Within DFT (PBE), Fe6 Si4 V1 (space group #166) is found to have a V/N of 11.7 Å3/atom.
SnSrRu2O6 (space group Imm2) was studied in DFT (PBEsol), where its formation enthalpy equals -1.48 eV per atom.